DFT results

Crystal & Symmetry & System & Theory & Remark & Result \\
\hline
non-crystalline In-Ga oxide of metal composition In:Ga = 2:1 & - & O atom (bonded to 2 In and 1 Ga; 3.85 Å from the defect) at interstitial H (charge -1; as a hydroxyl; nearest metals Ga at 2.3 Å, In at 2.6 Å, Ga at 2.7 Å, In at 3.0 Å and Ga at 3.5 Å) & r2SCAN meta-GGA & not checked against measurements; a learned potential made the glass; it may ionize in a larger cell; metals trap two of the electrons, and in HSE06 such forms are almost never as stable as charge +1; includes a lasting rearrangement of the glass; without the cell's charged background, about 0.2 eV higher per unit of positive charge; with the core hole its sign may differ & initial-state contribution to the O 1s binding energy shift from the average over O atoms in the defect-free film -0.04 eV; initial-state chemical shift of the O 1s XPS binding energy from the same atom's defect-free value -0.02 eV \\
sapphire (aluminum(III) oxide) & - & vacancy–C defect pair ($\mathrm{V_{O}}$–$\mathrm{C_{Al}}$), charge 0, spin 1/2, about C1 symmetry, nucleus: O with 1 C at 1.47 Å and 3 Al at 1.94 to 2.13 Å, 1.47 Å from the atom with the most spin & HSE06 hybrid DFT & this charge is never the stable one & integrated p spin density inside the atomic PAW sphere 0.021 electrons \\
bare copper(111) & - & reaction Hf(NMe2)4 → C8H23HfN4* + H* (by C-H scission; Hf(NMe2)4 = tetrakis(dimethylamido)hafnium) at a full inhibitor layer of (dimethylamino)dimethyl(octyl)silane (bound by SiMe2(nOct)(NMe2) → SiC12H28N* + ½ H2; 1.3 per nm²), less one molecule per cell,, 1.48 nm² cell, gas at 10 Pa & transition-state theory on r2SCAN+rVV10 & not checked against measurements; with estimated vibrations & Arrhenius activation energy at 250 °C, relative to the adsorbed state 0.96 eV; log10 of the frequency factor for reaction of the adsorbed molecule in s⁻¹ at 250 °C 13.1; decadic logarithm of the rate coefficient in s⁻¹ for reaction out of the adsorbed state at 250 °C 3.8; log10 of the reverse rate constant in s⁻¹ at 250 °C 6.2; log10 of the reactive sticking coefficient at 250 °C -4.3 \\
the reaction CHC* → CH* + C* on Si-terminated TaSi2(10-12) & - & - & rev-vdW-DF2 & not checked against measurements; the surface itself rearranges & reaction energy with each species adsorbed separately 0.45 eV \\
cubic yttrium sesquioxide & Ia$\bar{3}$, no. 206 & As interstitial ($\mathrm{As_{i}}$) & r2SCAN with HSE06 band edges & a lower state may be missing; such peaks were too low in GaN & E$_{em}$ (radiative h⁺ capture, initial charge -1) 1.61 eV \\
the gas-phase reaction IrH(PF3)4 → IrH(PF3)3 + PF3 & - & - & CCSD(T)//PBE0-D3(BJ) & not checked against measurements & BDE_298 161.0 kJ/mol \\
clean cubic TaN(100) in a distorted geometry & - & C atom (bonded to 3 H and N; one of 6 alike) of intact adsorbed HfCp(NMe2)3, coverage 0.65 per nm² & RPBE ΔSCF on r2SCAN+rVV10 geometries & its lab check passed, but had no case like this; the thin slab distorts; the surface is metastable, as it has a lower form; the slab is probably too thin, so it may be 0.4 eV off; a bond of the surface opens & binding energy of the C 1s photoemission line (zero at the Fermi level, calibrated using one measured line) 286.08 eV \\
amorphous indium gallium zinc oxide with an atomic ratio of In:Ga:Zn = 1:3:2 & - & Ga atom (bonded to 4 O; 3.91 Å from the defect) at interstitial H (charge -1; as a hydroxyl; nearest metals Zn at 2.5 Å, In at 2.7 Å, Ga at 2.8 Å, In at 2.8 Å and In at 3.0 Å) & r2SCAN meta-GGA & not checked against measurements; a learned potential made the glass; metals trap two of the electrons, and in HSE06 such forms are almost never as stable as charge +1; includes a lasting rearrangement of the glass; without the cell's charged background, about 0.2 eV higher per unit of positive charge; with the core hole its sign may differ & initial-state contribution to the Ga 1s binding energy shift from the average over Ga atoms in the defect-free film 0.09 eV; initial-state chemical shift of the Ga 1s XPS binding energy from the same atom's defect-free value 0.07 eV \\
reaction Al(CH3CH(CH2)CH3)2(N(CH3)2)* → Al(CH3CH(CH2)CH3)(N(CH3)2)* + CH3CH(CH2)CH3* on Al/Sc-terminated Al3Sc(111) & - & - & RPBE//rev-vdW-DF2 & this method puts whole depositions too far uphill & reaction energy with each species adsorbed separately -0.29 eV \\
gaseous C6H5O (SMILES Oc1[c]cccc1) & - & - & ωB97M-V//ωB97X-D3(BJ) & not checked against measurements & IP_ad 8.42 eV \\
cyclic surface species [CH$_{2}$CH$_{2}$CH$_{2}$CH$_{2}$CH$_{2}$] on the Al termination of Al$_{3}$Ti(110) & - & - & detailed balance with unit sticking on optB88-vdW//rev-vdW-DF2 & the same calculation in rev-vdW-DF2 missed its lab check on binding energies & desorption rate constant at 200 °C, log10(k/s⁻¹) 11.1; desorption rate constant at 300 °C, log10(k/s⁻¹) 11.8; desorption rate constant at 400 °C, log10(k/s⁻¹) 12.3 \\
amorphous InGaZnO4 with 6.9 OH per nm² & - & reaction O-H* + O-Mg(C5H5)* → (O)2Mg* + CpH (later ligand exchange; following O-H* + MgCp2 → O-Mg(C5H5)* + CpH; the grafted Mg is bonded to one O and one OH of the surface), 1.16 nm² cell & HSE06-D3(BJ)//r2SCAN+rVV10 & not checked against measurements; may be largely strain; one patch of a glass that a learned potential made & net reaction energy to the desorbed, separated products 1.29 eV; ΔE$_{rxn}$ (adsorbed products, before desorption) 0.41 eV; ΔE$_{des}$ of the gaseous product 0.88 eV \\